Relaxed structures from a DFT study of an O vacancy near the interface of HfO2 on In-terminated InP(001)

They can include metastable forms and reference structures, such as a clean host or a free molecule. Learned potentials proposed many of the starting structures, and made any amorphous part.

A periodic cell (H2Hf40In48O90P40, charge +2), relaxed in HSE06:
220
Lattice="11.8136 0 0 0 11.8136 0 -0.8021 0.7051 27.9106" pbc="T T T"
O 1.321 1.649 0.188
In 9.195 5.63 0.186
In 11.593 8.977 0.312
In 5.269 9.277 0.264
H 9.697 10.532 0.393
In 8.754 0.203 0.671
In 11.501 3.124 0.687
In 2.738 0.166 1.139
P 7.192 4.551 1.503
P 3.993 7.575 1.64
P 1.257 4.836 1.694
P 10.041 7.524 1.668
P 6.932 10.552 1.746
P 4.319 1.952 1.825
P 1.053 10.422 2.017
P 10.016 1.757 2.166
In 5.644 6.095 2.995
In 8.462 9.031 3.125
In 2.668 3.357 3.232
In 5.604 0.232 3.307
In 11.532 6.135 3.256
In 8.423 3.262 3.376
In 2.649 8.942 3.35
In 11.49 0.189 3.487
P 7.039 7.535 4.616
P 1.255 1.752 4.71
P 4.207 4.738 4.677
P 10.012 4.696 4.743
P 9.937 10.442 4.72
P 4.095 10.542 4.732
P 7.042 1.682 4.803
P 1.139 7.554 4.81
In 2.637 0.221 6.219
In 8.537 0.157 6.213
In 5.547 3.183 6.206
In 11.494 3.158 6.171
In 2.683 6.107 6.216
In 8.512 6.139 6.201
In 5.598 9.027 6.15
In 11.457 9.052 6.23
P 10.044 1.634 7.648
P 1.158 4.634 7.638
P 4.088 1.71 7.689
P 7.06 4.617 7.67
P 4.127 7.596 7.688
P 9.997 7.576 7.692
P 7.074 10.474 7.662
P 1.128 10.558 7.668
In 8.549 3.104 9.102
In 2.575 3.168 9.147
In 5.578 6.074 9.148
In 11.497 6.093 9.126
In 2.599 9.064 9.129
In 5.593 11.995 9.062
In 8.552 9.036 9.188
In 11.476 11.988 9.196
P 4.104 10.567 10.541
P 7.083 1.597 10.57
P 10.046 4.564 10.567
P 4.024 4.655 10.63
P 7.113 7.481 10.613
P 1.115 7.591 10.618
P 1.098 1.725 10.652
P 10.052 10.466 10.703
In 5.535 3.085 11.92
In 5.587 9.024 11.905
In 2.63 12.052 11.998
In 8.611 5.981 12.082
In 2.547 6.153 12.14
In 8.541 11.948 12.103
In -0.336 3.212 12.177
In -0.347 8.932 12.247
P 7.003 4.495 13.43
P 4.142 1.645 13.548
P 4.119 7.708 13.467
P 7.075 10.325 13.474
P 1.254 10.566 13.493
P 9.887 1.751 13.62
P 1.046 4.75 13.708
P 10.014 7.329 13.706
In 5.636 6.153 14.731
In 11.259 11.808 14.723
In 2.926 3.486 14.777
In 5.596 11.794 14.831
In 7.861 2.664 14.934
In 8.393 8.792 15.046
In 2.869 9.293 15.014
O 10.15 10.092 15.242
O 4.047 5.134 15.631
In -0.422 6.086 15.551
O 7.102 0.964 15.824
O 7.07 7.138 15.905
O 4.338 10.53 16.044
H 1.895 8.52 16.197
O 2.626 3.19 16.803
O 7.279 3.304 16.846
O -0.248 11.75 16.774
O 10.362 4.771 16.866
O 11.269 7.79 16.897
O 1.033 5.685 17.143
Hf 10.711 9.778 17.108
O 8.576 8.946 17.228
Hf 3.303 5.192 17.509
O 5.044 1.134 17.736
Hf 8.862 4.022 17.841
O 6.779 11.12 17.844
O 9.173 1.946 17.874
O 2.997 7.196 17.926
Hf 7.17 7.306 17.912
Hf 7.141 1.356 17.953
Hf 4.779 10.869 17.959
O 0.385 2.529 18.157
Hf 3.328 2.032 18.266
Hf 0.958 7.503 18.298
O 5.81 8.721 18.35
O 0.702 9.517 18.262
Hf 10.942 1.008 18.397
O 4.481 3.81 18.421
O 5.322 6.264 18.397
O 9.765 10.998 18.413
O 2.889 11.797 18.441
Hf 0.12 4.371 18.625
O 7.613 5.383 18.672
Hf 8.081 10.055 19.053
O 2.051 4.86 19.176
O 10.035 4.049 19.429
Hf 4.241 7.716 19.474
O 8.392 7.869 19.506
O 6.647 2.725 19.593
Hf 5.892 4.643 19.612
O 3.983 9.815 19.562
Hf 1.862 10.425 19.691
O 0.404 11.804 19.651
O -0.283 6.952 19.86
O 7.725 12.209 19.891
O 2.139 8.192 20.047
O 3.074 2.506 20.178
O 10.405 1.478 20.541
O 4.139 5.625 20.601
O 0.301 4.096 20.702
O 6.771 9.814 20.675
O 9.534 9.951 20.694
O 5.008 12.196 20.693
Hf 9.622 7.116 21.039
Hf 2.253 4.339 21.147
Hf 6.786 1.469 21.265
Hf 10.95 11.466 21.286
Hf 10.243 3.352 21.368
O 0.6 9.907 21.391
O 4.785 8.053 21.457
Hf 4.957 10.276 21.482
O 2.868 11.088 21.534
O 6.449 5.022 21.575
O 9.279 5.251 21.683
Hf 0.968 7.769 21.701
Hf 3.405 1.313 21.795
O 8.23 2.793 22.028
Hf 8.164 10.021 22.142
O 1.978 2.73 22.327
O 1.834 5.992 22.387
Hf 4.989 6.205 22.436
O 10.974 7.682 22.392
O 8.304 7.998 22.414
O 5.021 2.231 22.496
O 6.645 11.455 22.617
O 0.434 12.28 22.624
O 9.576 11.364 22.804
O -0.626 3.465 23.183
O 3.953 4.636 23.248
Hf 7.854 4.593 23.191
O 1.871 8.61 23.321
Hf 1.632 10.717 23.26
O 4.549 10.137 23.459
O 2.729 0.776 23.745
Hf 0.727 2.139 23.882
O 6.547 6.129 23.876
O 9.103 5.98 24.215
O 4.042 6.918 24.226
O 8.066 9.871 24.213
O -0.125 10.102 24.215
Hf 4.652 3.06 24.437
O 6.597 3.299 24.394
Hf 2.258 5.751 24.502
Hf 8.118 7.778 24.519
O 8.997 3.516 24.643
Hf 6.229 10.916 24.622
O 10.791 0.978 24.727
O 2.121 3.674 24.68
O 0.187 6.159 24.71
O 6.098 8.541 24.792
Hf 9.861 10.872 24.778
O 5.2 0.914 24.903
Hf 3.755 8.86 25.001
Hf 10.475 4.778 25.124
Hf 0.109 8.246 25.062
O 2.399 10.403 25.16
O 9.888 8.576 25.274
O 7.935 12.036 25.312
Hf 7.879 2.171 25.647
O 2.078 7.617 25.631
O -0.1 3.285 25.824
Hf 5.581 6.614 25.764
Hf 3.386 12.136 25.772
O 1.409 1.269 25.87
O 4.995 4.686 26.02
O 4.807 10.483 26.103
O 3.715 2.427 26.352
O 7.473 6.917 26.363
Hf -0.61 1.232 26.616
Hf 1.84 3.283 26.656
O 2.153 5.244 26.709
O 4.434 7.908 26.749
O 10.659 11.106 26.701
O 9.427 2.051 27.011
O 9.861 5.125 27.087
O 0.151 8.363 27.098
O 6.757 2.277 27.305
O 3.134 11.625 27.74
In 5.165 3.522 27.834
In 1.767 7.072 27.758

A periodic cell (H2Hf40In48O90P40, charge +1, net moment 1 μB), relaxed in HSE06:
220
Lattice="11.8136 0 0 0 11.8136 0 -0.8021 0.7051 27.9106" pbc="T T T"
O 1.293 1.663 0.173
In 9.103 5.635 0.224
In 11.644 8.907 0.263
In 5.235 9.403 0.326
H 9.753 10.537 0.506
In 8.804 0.222 0.667
In 11.568 3.182 0.789
In 2.699 0.216 1.15
P 7.152 4.534 1.539
P 10.047 7.528 1.65
P 4.01 7.611 1.618
P 1.351 4.905 1.666
P 6.956 10.614 1.762
P 4.317 1.955 1.854
P 1.037 10.422 1.987
P 10.031 1.793 2.176
In 5.649 6.13 2.991
In 8.488 9.058 3.101
In 2.681 3.404 3.237
In 11.57 6.149 3.222
In 5.619 0.271 3.333
In 2.657 8.978 3.329
In 8.436 3.291 3.392
In 11.497 0.199 3.473
P 7.053 7.575 4.596
P 1.268 1.773 4.686
P 10.042 4.73 4.729
P 4.221 4.782 4.68
P 9.943 10.469 4.714
P 4.105 10.568 4.724
P 7.059 1.722 4.824
P 1.153 7.585 4.79
In 5.618 9.064 6.14
In 8.558 0.19 6.214
In 2.653 0.259 6.203
In 5.572 3.245 6.211
In 11.519 3.186 6.156
In 2.694 6.149 6.212
In 8.531 6.18 6.171
In 11.477 9.085 6.214
P 10.068 1.672 7.635
P 1.174 4.667 7.627
P 1.145 10.599 7.644
P 4.105 1.757 7.658
P 7.079 4.692 7.666
P 4.144 7.64 7.674
P 10.007 7.613 7.663
P 7.087 10.515 7.654
In 5.607 0.242 9.041
In 2.611 3.213 9.133
In 8.575 3.165 9.071
In 11.5 6.13 9.102
In 2.619 9.115 9.111
In 5.605 6.157 9.163
In 8.572 9.069 9.169
In 11.498 12.023 9.186
P 7.099 1.673 10.524
P 4.121 10.625 10.511
P 1.137 1.758 10.619
P 10.051 4.616 10.551
P 4.057 4.709 10.608
P 1.112 7.646 10.569
P 7.121 7.583 10.64
P 10.081 10.48 10.676
In 5.588 3.164 11.924
In 5.615 9.165 11.951
In 8.55 11.993 12.013
In 2.644 12.076 11.99
In -0.288 3.26 12.128
In 8.602 6.026 12.076
In 2.546 6.212 12.078
In -0.327 8.948 12.255
P 4.088 7.788 13.39
P 4.172 1.693 13.483
P 9.967 1.711 13.486
P 7.034 4.56 13.457
P 1.292 10.572 13.501
P 7.06 10.561 13.515
P 1.046 4.833 13.641
P 9.999 7.368 13.704
In 2.925 3.516 14.635
In 5.628 6.276 14.653
In 11.274 11.796 14.706
In 8.202 2.819 14.957
In 8.353 8.906 14.953
In 2.973 9.38 15.028
In 5.681 12.092 14.985
O 10.174 10.081 15.23
O 4.066 5.157 15.53
In 11.309 6.063 15.571
O 6.817 7.58 15.745
O 6.96 1.518 16.015
O 4.41 10.675 16.01
H 2.143 8.623 16.334
O 2.527 3.149 16.651
O 10.793 4.354 16.697
O -0.294 11.737 16.761
O 11.303 7.77 16.907
O 1.088 5.739 17.076
Hf 10.704 9.753 17.118
O 8.543 5.938 17.166
O 8.614 9.088 17.215
Hf 3.13 5.124 17.32
Hf 8.971 4.095 17.589
Hf 7.385 7.382 17.741
O 4.965 1.171 17.797
O 9.103 1.913 17.803
O 3.203 7.064 17.94
O 6.807 11.26 17.892
Hf 4.814 10.881 17.957
O 7.079 3.697 18.121
Hf 7.056 1.526 18.248
Hf 3.164 1.99 18.208
O 0.575 2.354 18.249
O 5.812 8.84 18.217
O 0.717 9.484 18.231
O 4.314 3.863 18.317
Hf 1.025 7.481 18.315
Hf 10.891 0.998 18.376
O 2.857 11.746 18.406
Hf 0.164 4.234 18.479
O 9.828 10.974 18.522
O 5.923 6.312 18.794
O 1.996 4.862 19.112
Hf 8.062 10.108 19.07
O 10.03 4.133 19.248
Hf 4.473 7.741 19.364
O 8.439 7.846 19.485
Hf 5.754 4.405 19.614
O 4.01 9.801 19.565
O 0.385 11.765 19.635
Hf 1.853 10.397 19.667
O -0.251 7.055 19.892
O 6.156 2.455 19.969
O 2.178 8.182 19.985
O 7.735 12.225 20.02
O 3.055 2.447 20.135
O 10.369 1.469 20.46
O 0.246 4.054 20.601
O 4.081 5.347 20.649
O 6.747 9.782 20.682
O 9.506 9.853 20.734
O 4.978 12.076 20.814
Hf 9.658 7.163 21.049
Hf 2.197 4.27 21.066
Hf 10.205 3.361 21.25
Hf 10.894 11.421 21.213
O 4.81 7.918 21.392
O 0.536 9.86 21.352
Hf 6.739 1.363 21.499
Hf 4.903 10.192 21.495
O 2.807 11.04 21.525
O 6.452 4.937 21.563
O 9.267 5.266 21.618
Hf 1.005 7.767 21.644
Hf 3.353 1.25 21.78
O 8.224 2.776 22.012
Hf 8.129 9.958 22.171
O 1.917 2.672 22.272
O 1.804 5.933 22.341
Hf 4.959 6.08 22.378
O 8.304 7.947 22.445
O 11.04 7.638 22.478
O 4.942 2.121 22.587
O 0.346 12.211 22.589
O 6.621 11.358 22.706
O 9.53 11.323 22.791
O 11.102 3.32 23.041
Hf 7.851 4.551 23.147
O 2.079 8.656 23.128
Hf 1.565 10.664 23.234
O 3.93 4.556 23.344
O 4.534 10.079 23.479
O 2.653 0.713 23.724
Hf 0.633 2.088 23.808
O 6.512 6.072 23.863
O 9.056 5.926 24.222
O 4.009 6.848 24.154
O 8.048 9.79 24.247
O -0.195 9.963 24.193
O 6.587 3.202 24.344
Hf 2.201 5.67 24.397
Hf 4.642 2.986 24.466
Hf 8.037 7.7 24.542
O 1.977 3.617 24.618
O 10.729 0.919 24.725
O 8.966 3.464 24.666
O 0.092 6.012 24.716
Hf 6.182 10.799 24.686
Hf 9.831 10.848 24.765
O 6.038 8.498 24.856
Hf 3.652 8.788 24.911
O 5.155 0.813 24.966
Hf -0.077 8.091 25.017
O 2.328 10.353 25.138
Hf 10.363 4.752 25.255
O 7.895 11.963 25.331
O 1.949 7.561 25.406
O 9.788 8.436 25.385
Hf 7.833 2.107 25.64
Hf 5.482 6.518 25.722
Hf 3.305 12.075 25.748
O -0.198 3.229 25.8
O 1.344 1.224 25.863
O 5.037 4.587 26.054
O 4.705 10.373 26.142
O 3.639 2.395 26.321
O 7.368 6.833 26.381
Hf -0.649 1.202 26.615
Hf 1.778 3.261 26.582
O 2.177 5.212 26.639
O 4.181 7.691 26.679
O 10.637 11.059 26.687
O 9.367 1.974 27.01
O 0.185 8.288 27.052
O 9.8 5.114 27.185
O 6.725 2.245 27.305
In 1.975 7.121 27.573
O 3.077 11.666 27.746
In 5.137 3.47 27.863

A periodic cell (H2Hf40In48O90P40), relaxed in HSE06:
220
Lattice="11.8136 0 0 0 11.8136 0 -0.8021 0.7051 27.9106" pbc="T T T"
O 1.456 1.474 0.2
In 8.97 5.741 0.285
In 11.688 8.883 0.284
In 5.191 9.414 0.309
In 11.563 3.168 0.587
H 9.766 10.521 0.556
In 8.805 0.206 0.692
In 2.759 0.17 1.224
P 7.121 4.543 1.595
P 1.355 4.856 1.581
P 3.997 7.609 1.611
P 10.05 7.559 1.677
P 6.941 10.598 1.748
P 4.383 1.93 1.882
P 1.065 10.382 2.031
P 10.077 1.823 2.124
In 5.62 6.141 3.009
In 8.491 9.072 3.106
In 2.686 3.389 3.182
In 11.59 6.108 3.167
In 11.504 0.209 3.438
In 5.658 0.255 3.357
In 8.477 3.282 3.378
In 2.672 8.947 3.357
P 7.054 7.579 4.592
P 1.279 1.773 4.66
P 10.06 4.732 4.714
P 4.197 4.769 4.667
P 9.947 10.491 4.701
P 4.118 10.56 4.727
P 7.094 1.725 4.821
P 1.147 7.543 4.775
In 11.526 3.18 6.133
In 5.625 9.06 6.141
In 8.57 0.194 6.218
In 2.654 0.258 6.182
In 5.578 3.242 6.184
In 2.685 6.131 6.21
In 8.539 6.177 6.151
In 11.479 9.075 6.176
P 10.076 1.678 7.626
P 4.106 1.758 7.632
P 1.158 4.662 7.615
P 7.08 4.691 7.642
P 10.012 7.613 7.639
P 7.087 10.521 7.643
P 1.14 10.593 7.613
P 4.135 7.639 7.656
In 5.594 0.24 9.025
In 2.6 3.205 9.103
In 8.576 3.172 9.059
In 11.496 6.134 9.093
In 5.598 6.154 9.137
In 2.613 9.118 9.09
In 8.579 9.074 9.141
In 11.495 12.013 9.165
P 7.088 1.673 10.491
P 10.054 4.621 10.539
P 4.1 10.631 10.501
P 1.131 1.751 10.585
P 4.019 4.726 10.559
P 7.115 7.597 10.59
P 1.105 7.663 10.556
P 10.085 10.469 10.653
In 5.56 3.182 11.856
In 5.605 9.155 11.916
In 8.583 6.044 12.036
In 8.552 11.999 11.977
In 2.593 12.061 11.984
In -0.293 3.237 12.114
In 2.541 6.229 12.063
In -0.323 8.959 12.26
P 6.995 4.579 13.338
P 4.118 1.726 13.418
P 9.95 1.704 13.429
P 4.085 7.807 13.391
P 7.062 10.541 13.467
P 1.037 4.851 13.618
P 1.282 10.576 13.557
P 9.996 7.37 13.685
In 2.93 3.565 14.622
In 5.656 6.276 14.607
In 11.209 11.802 14.716
In 5.614 12.081 14.842
In 8.353 8.902 14.946
In 8.339 3.044 14.964
In 3.019 9.401 15.069
O 10.127 10.085 15.271
O 4.098 5.174 15.527
In 11.338 6.11 15.575
O 6.835 7.573 15.747
O 6.91 1.525 15.82
O 4.491 10.677 16.051
H 2.206 8.637 16.383
O 2.514 3.216 16.632
O 10.877 4.403 16.705
O -0.409 11.756 16.787
O 11.312 7.819 16.902
O 1.141 5.8 17.099
O 8.668 6.038 17.168
Hf 10.666 9.778 17.176
Hf 3.186 5.146 17.335
O 8.599 9.155 17.285
Hf 9.006 4.173 17.503
O 4.9 1.231 17.641
Hf 6.987 1.715 17.839
O 9.039 1.869 17.831
Hf 7.395 7.387 17.754
O 7.076 3.819 18.019
O 3.259 7.073 17.975
Hf 4.858 10.977 18.016
Hf 3.105 2.022 18.183
O 0.625 2.33 18.237
O 5.907 8.909 18.235
O 0.714 9.529 18.222
O 4.365 3.838 18.31
Hf 1.04 7.532 18.315
O 6.85 11.47 18.265
Hf 10.865 1.049 18.418
O 2.886 11.77 18.41
Hf 0.204 4.228 18.461
O 5.928 6.302 18.827
O 9.893 10.945 18.751
O 2.061 4.768 19.088
O 10.075 4.021 19.186
Hf 8.061 10.045 19.213
Hf 4.527 7.799 19.357
O 8.407 7.801 19.498
Hf 5.802 4.346 19.628
O 4.04 9.826 19.554
O 0.403 11.8 19.65
Hf 1.848 10.434 19.665
O 6.404 2.351 19.86
O -0.216 7.099 19.901
O 2.2 8.22 19.962
O 3.106 2.408 20.126
O 10.36 1.481 20.444
O 0.251 4.088 20.588
O 4.106 5.145 20.717
O 8.112 11.703 20.719
O 9.568 9.545 20.845
O 6.678 9.604 20.756
O 5.059 12.049 20.766
Hf 2.198 4.234 21.06
Hf 9.639 7.295 21.123
Hf 10.771 11.344 21.103
Hf 10.193 3.374 21.219
O 0.526 9.843 21.316
O 4.731 7.816 21.391
Hf 6.835 1.291 21.487
Hf 4.898 10.177 21.516
O 2.829 11.062 21.49
O 6.462 4.904 21.581
O 9.277 5.292 21.644
Hf 1.028 7.762 21.618
Hf 3.43 1.243 21.763
O 8.236 2.768 22.027
Hf 8.101 10.05 22.203
O 1.977 2.641 22.259
O 1.842 5.925 22.311
Hf 4.907 6.006 22.401
O 8.262 7.965 22.504
O 0.293 12.151 22.494
O 5.036 2.098 22.573
O 11.1 7.638 22.563
O 9.632 11.229 22.847
O 6.524 11.343 22.766
O 11.097 3.206 22.972
Hf 7.881 4.572 23.135
O 2.131 8.678 23.063
Hf 1.536 10.651 23.175
O 3.88 4.476 23.483
O 4.486 10.082 23.485
O 2.628 0.68 23.669
Hf 0.623 1.975 23.682
O 6.468 6.043 23.873
O 3.97 6.818 24.149
O -0.181 9.975 24.221
O 8.995 5.981 24.28
O 7.998 9.823 24.272
O 6.679 3.179 24.363
Hf 2.123 5.651 24.396
Hf 4.755 2.939 24.494
O 1.583 3.682 24.615
Hf 7.961 7.742 24.559
O 9.048 3.493 24.687
Hf 6.14 10.787 24.715
O 10.678 0.96 24.775
O 0.021 6.014 24.75
O 5.971 8.504 24.836
Hf 9.822 10.827 24.809
Hf 3.602 8.78 24.869
O 5.109 0.801 24.968
Hf -0.138 8.093 24.974
O 2.291 10.362 25.107
O 1.883 7.571 25.332
O 7.878 11.967 25.348
Hf 10.275 4.869 25.383
O 9.743 8.512 25.393
O 1.251 1.317 25.72
Hf 7.924 2.104 25.657
Hf 5.421 6.488 25.716
Hf 3.251 12.082 25.705
O 5.133 4.545 26.109
O 4.65 10.369 26.138
O 3.569 2.417 26.212
O -0.376 3.468 26.363
O 7.267 6.914 26.414
Hf 1.726 3.281 26.559
O 2.273 5.216 26.569
Hf -0.626 1.179 26.661
O 4.102 7.674 26.66
O 10.68 11.051 26.727
O 0.168 8.254 27.039
O 9.376 1.923 27.072
O 9.617 5.263 27.25
O 6.743 2.228 27.287
In 1.979 7.12 27.524
O 3.036 11.678 27.699
In 5.186 3.464 27.907

A periodic cell (H2Hf40In48O90P40, charge -2), relaxed in HSE06:
220
Lattice="11.8136 0 0 0 11.8136 0 -0.8021 0.7051 27.9106" pbc="T T T"
O 1.334 1.605 0.247
In 9.152 5.587 0.163
In 11.715 8.832 0.259
In 5.283 9.332 0.284
H 9.802 10.544 0.587
In 8.845 0.227 0.653
In 11.601 3.183 0.745
In 2.739 0.157 1.165
P 7.178 4.521 1.509
P 10.064 7.492 1.623
P 4.045 7.576 1.617
P 1.386 4.885 1.663
P 6.987 10.59 1.722
P 4.33 1.939 1.844
P 1.067 10.376 2
P 10.079 1.793 2.163
In 5.684 6.105 2.983
In 8.523 9.044 3.066
In 2.691 3.378 3.231
In 11.592 6.123 3.193
In 5.653 0.245 3.293
In 2.7 8.948 3.325
In 8.463 3.279 3.36
In 11.529 0.184 3.455
P 7.092 7.563 4.576
P 1.293 1.753 4.688
P 10.06 4.727 4.702
P 4.247 4.757 4.667
P 9.97 10.456 4.694
P 4.138 10.558 4.701
P 7.086 1.705 4.784
P 1.173 7.562 4.769
In 11.543 3.197 6.133
In 5.65 9.054 6.114
In 2.692 0.242 6.195
In 8.588 0.191 6.191
In 5.611 3.224 6.195
In 2.716 6.135 6.195
In 8.571 6.175 6.164
In 11.509 9.075 6.2
P 4.146 1.738 7.644
P 10.084 1.699 7.595
P 1.199 4.665 7.614
P 7.122 4.674 7.637
P 4.164 7.64 7.635
P 7.108 10.518 7.615
P 1.18 10.586 7.626
P 10.043 7.611 7.659
In 11.536 0.251 9.131
In 2.661 3.218 9.117
In 8.61 3.169 9.092
In 5.627 6.143 9.112
In 11.539 6.134 9.123
In 2.647 9.097 9.113
In 8.595 9.092 9.147
In 5.644 12.038 9.052
P 7.128 1.658 10.525
P 4.149 10.607 10.517
P 1.188 1.76 10.579
P 10.071 4.638 10.556
P 4.115 4.705 10.569
P 1.17 7.637 10.589
P 7.11 7.6 10.564
P 10.093 10.562 10.582
In 5.628 3.17 11.93
In 5.626 9.12 11.97
In 8.595 11.998 12.05
In 2.698 12.105 11.996
In -0.225 3.267 12.116
In 2.586 6.142 12.111
In 8.59 6.105 12.055
In 11.46 9.026 12.161
P 7.099 4.536 13.416
P 4.227 1.697 13.512
P 9.988 1.774 13.454
P 4.144 7.73 13.464
P 7.093 10.503 13.51
P 1.303 10.604 13.455
P 10.045 7.466 13.569
P 1.068 4.817 13.66
In 2.895 3.474 14.687
In 5.634 6.106 14.71
In 11.328 11.902 14.683
In 8.444 8.863 14.945
In 2.966 9.4 14.984
In 5.801 12.102 14.976
In 8.449 3.049 15.153
O 10.178 10.212 15.173
O 4.008 5.102 15.616
In 10.9 5.827 15.653
O 7.062 7.13 15.879
O 7.145 1.427 15.999
O 4.449 10.659 15.961
H 2.14 8.852 16.392
O 2.505 3.067 16.736
O -0.482 7.922 16.789
O -0.253 11.854 16.757
Hf 10.688 9.842 17.038
O 8.564 9.051 17.131
O 0.956 5.64 17.238
Hf 3.048 5.101 17.412
O 4.995 1.135 17.696
O 6.947 3.589 17.804
Hf 8.858 4.04 17.841
Hf 7.14 7.384 17.85
O 2.961 7.103 17.867
Hf 4.773 10.846 17.909
O 6.749 11.197 17.851
O 9.051 2.026 18.035
O -0.098 2.804 17.977
O 10.166 5.714 18.058
Hf 7.038 1.475 18.154
Hf 3.326 2.023 18.239
Hf 0.906 7.535 18.205
O 5.74 8.773 18.222
O 0.613 9.568 18.294
O 9.729 11.093 18.343
Hf 10.881 1.054 18.397
O 4.336 3.848 18.355
O 5.448 6.305 18.441
O 2.874 11.768 18.414
Hf 0.025 4.528 18.83
O 7.788 5.574 18.959
Hf 8.079 10.151 19.034
O 2.02 4.72 19.223
Hf 4.208 7.671 19.404
O 8.457 7.961 19.38
Hf 5.919 4.526 19.474
O 3.961 9.779 19.538
O 0.401 11.875 19.639
O 9.874 4.063 19.651
Hf 1.836 10.423 19.668
O 6.223 2.548 19.9
O -0.236 6.852 19.905
O 7.681 12.233 19.932
Hf 9.466 6.296 19.997
O 2.104 8.188 19.954
O 3.042 2.419 20.179
O 10.367 1.459 20.57
O 4.093 5.546 20.561
O 6.765 9.776 20.648
O 9.465 10.1 20.633
O 0.265 4.05 20.826
O 4.976 12.083 20.756
Hf 2.279 4.26 21.17
Hf 10.922 11.441 21.273
Hf 6.734 1.368 21.42
O 4.806 7.964 21.378
O 0.515 9.869 21.362
Hf 4.939 10.183 21.443
Hf 10.204 3.259 21.503
O 6.452 4.973 21.518
O 2.799 11.065 21.512
Hf 0.959 7.767 21.707
Hf 3.36 1.227 21.787
O 9.259 5.18 21.75
O 8.204 2.713 22.094
Hf 8.178 9.87 22.139
O 1.946 2.648 22.344
Hf 4.972 6.111 22.339
O 1.808 5.957 22.372
O 8.176 7.952 22.527
O 4.967 2.089 22.575
O 6.7 11.363 22.649
O 0.406 12.236 22.64
O 9.642 11.186 22.864
O -0.478 7.694 22.96
O 2.268 8.729 22.995
O 3.891 4.52 23.153
Hf 7.826 4.588 23.169
O -0.642 3.377 23.309
Hf 1.601 10.651 23.267
O 4.594 10.148 23.437
O 2.704 0.723 23.777
Hf 0.735 2.03 23.928
O 6.495 6.052 23.874
O 4.014 6.79 24.139
O 9.061 5.914 24.33
O 8.032 9.812 24.287
O -0.084 9.993 24.319
Hf 4.587 2.979 24.426
O 6.524 3.25 24.373
Hf 2.203 5.648 24.405
Hf 8.034 7.717 24.501
O 8.92 3.412 24.626
Hf 6.228 10.829 24.635
O 2.123 3.569 24.701
O 10.815 0.89 24.776
O 0.161 5.875 24.822
O 5.982 8.47 24.809
Hf 3.7 8.782 24.801
Hf 9.864 10.77 24.828
Hf -0.127 8.013 24.919
O 5.21 0.862 24.967
O 2.426 10.346 25.135
Hf 10.415 4.629 25.16
O 1.941 7.573 25.282
O 7.922 11.975 25.334
O 9.785 8.537 25.407
Hf 7.776 2.105 25.62
Hf 5.476 6.529 25.717
Hf 3.38 12.063 25.779
O 1.403 1.208 25.923
O -0.118 3.211 25.931
O 4.961 4.608 26.013
O 4.792 10.401 26.126
O 3.696 2.365 26.387
O 7.327 6.86 26.405
O 4.139 7.724 26.646
Hf -0.635 1.18 26.665
Hf 1.836 3.254 26.68
O 2.214 5.209 26.697
O 10.649 11.048 26.767
O 9.362 1.95 26.978
O 9.808 5.041 27.145
O 0.227 8.208 27.088
O 6.74 2.261 27.334
In 2.019 7.158 27.502
In 5.134 3.475 27.827
O 3.122 11.609 27.764
